We ran PBEsol on single-layer CuScP2Se6 with the CuInP2S6 structure (whole-cell coherent switching, frozen lattice) (remark: not checked against measurements) and found that its polarisation switching barrier is 13.36 meV per 10-atom cell.